PET-MAD-S 1.6 (machine-learned potential) predicts that AlPd$_{2}$Zr$_{3}$ (P4/mmm) (remark: doubtful: it relaxed to a cell whose proportions differ from the given one's by over 8%) has an E$_{f}$ of -0.55 eV per atom. LDA predicts that In$_{4}$AsSb$_{3}$ (I$\bar{4}$2m) (remark: doubtful: it includes the strain energy of another functional's geometry) has an E$_{f}$ of -0.10 eV per atom. SevenNet-0 (machine-learned potential) gives NaK$_{2}$P (P6$_{3}$mc) an E$_{f}$ of -0.23 eV per atom. GGA-PBEsol gives Sn$_{3}$Al$_{3}$Ir$_{4}$ (P2/m) an E$_{f}$ of -0.46 eV per atom. GGA-PBEsol predicts that Al$_{5}$Ga$_{3}$P$_{5}$As$_{3}$ (Cm) has an E$_{f}$ of -0.46 eV per atom. optB88-vdW predicts that Sn2Se3Te (Pm) (remark: doubtful: it includes the strain energy of another functional's geometry) has an E$_{f}$ of -0.24 eV per atom. HSE predicts that NbRu3Ni2Al4 (Amm2) (remark: doubtful: it includes the strain energy of another functional's geometry) has an E$_{f}$ of -0.76 eV per atom. optB88-vdW gives TiPt$_{3}$TeSe$_{7}$ (Cm) an E$_{f}$ of -0.51 eV per atom. PET-OMAD-S (machine-learned potential) predicts that MgWSe4 (P2/c) has an E$_{f}$ of -0.43 eV per atom. PET-OMAD-S (machine-learned potential) gives Hf6In2N (P-3m1) an E$_{f}$ of -0.58 eV per atom. PET-OMAD-S (machine-learned potential) gives TaTiSe$_{4}$ (C2/m) an E$_{f}$ of -0.76 eV per atom. r²SCAN+SOC gives BiIrY (P$\bar{6}$2m) (remark: doubtful: it includes the strain energy of another functional's geometry) an E$_{f}$ of -0.65 eV per atom. PET-MAD-S 1.6 (machine-learned potential) gives Al$_{2}$PN (Cm) an E$_{f}$ of -0.98 eV per atom. r²SCAN gives Au$_{2}$InSb (P4/mmm) an E$_{f}$ of -0.13 eV per atom. GGA-PBEsol gives Bi$_{2}$SO$_{6}$ (C2/c) an E$_{f}$ of -1.46 eV per atom. r²SCAN predicts that NiPt$_{2}$Co (P4/mmm) has an E$_{f}$ of -0.15 eV per atom. r²SCAN+D3(BJ) gives a two-dimensional crystal of MoTiS$_{4}$ (Cm) (thickness 1 layer) an E$_{f}$ of -1.11 eV per atom. WC predicts that AuRbTe (P6$_{3}$/mmc) (remark: doubtful: it includes the strain energy of another functional's geometry) has an E$_{f}$ of -0.64 eV per atom. r²SCAN gives TaRuCu4 (F-43m) an E$_{f}$ of -0.03 eV per atom. HSE predicts that V3W2Al (P4/mmm) (remark: doubtful: it includes the strain energy of another functional's geometry) has an E$_{f}$ of -0.16 eV per atom. GGA-PBEsol gives GaCuSTe (Cc) an E$_{f}$ of -0.40 eV per atom. r²SCAN+D3(BJ)+SOC gives WTaS$_{4}$ (Pmmn) an E$_{f}$ of -1.12 eV per atom. MACE-MPA-0 (machine-learned potential) predicts that In3PdPt2U3 (#174) has an E$_{f}$ of -0.36 eV per atom. GGA-PBEsol gives Ni$_{4}$ZrP$_{2}$ (P4$_{2}$/mnm) an E$_{f}$ of -0.91 eV per atom.